TaSi₂C₃ (P3m1) was studied in AM05, where its calculated band gap equals 0.00 eV.